Calculated properties

Calculations on Bi diffusing by the vacancy mechanism in HfB2 (space group No. 191) (substituting for Hf, as a complex with a vacant Hf site) with DFT-r2SCAN yield a net Bader charge of the Bi atom in the transition state of 0.60 e, a m_Bi at the TS of 0 μB, a defect relaxation volume in the saddle-point configuration of 12.4 Å^3, a shortest Bi-B interatomic distance at the saddle point of 2.43 Å and a shortest Bi-Hf interatomic distance at the saddle point of 2.65 Å. Calculations on interstitial Bi in amorphous W50Si20N30 (relaxed from the largest voids, site-averaged) with DFT-r2SCAN (remark: a learned potential made the glass) yield an atoms-in-molecules (AIM) charge on Bi at the saddle of the easiest diffusion jump of 0.29 e, a volume of the Bader basin of Bi at the easiest hop's saddle of 21.5 Å^3, a μ(Bi) at the saddle point, lowest-barrier hop of 0 μB and a closest-atom distance from Bi at the transition state of the lowest-barrier diffusion hop of 2.47 Å. Calculations on Bi replacing Si (Bi_Si) in TiSi (space group No. 62) with DFT-r2SCAN yield a QTAIM atomic charge q(Bi) of -0.99 e, a local magnetic moment on Bi of 0 μB, a relaxation volume ΔV_rel of 14.5 Å^3, a minimum Bi-Ti distance of 2.64 Å and a minimum Bi-Si distance of 2.65 Å. With DFT-r2SCAN, we obtain for Bi migration by the vacancy mechanism in TaB2 (space group P6/mmm) (on Ta's site, paired with a vacancy of Ta) a net Bader charge of the Bi atom in the transition state of 1.09 e, a m_Bi at the TS of 0.01 μB, a defect relaxation volume in the saddle-point configuration of 15.8 Å^3, a shortest Bi-B interatomic distance at the saddle point of 2.38 Å and a shortest Bi-Ta interatomic distance at the saddle point of 2.99 Å. With DFT-r2SCAN, we obtain for migration of the Bi interstitial in WN (space group No. 221) a net Bader charge of the Bi atom in the transition state of 0.74 e, a m_Bi at the TS of 0 μB, a defect relaxation volume in the saddle-point configuration of 21.9 Å^3, a shortest Bi-N interatomic distance at the saddle point of 2.21 Å and a shortest Bi-W interatomic distance at the saddle point of 2.68 Å. With DFT-r2SCAN, we obtain for Bi replacing Ta (Bi_Ta) in TaSi2 (space group No. 180) a QTAIM atomic charge q(Bi) of 0.37 e, a local magnetic moment on Bi of 0 μB, a relaxation volume ΔV_rel of 16.6 Å^3, a minimum Bi-Si distance of 2.74 Å and a minimum Bi-Ta distance of 3.24 Å.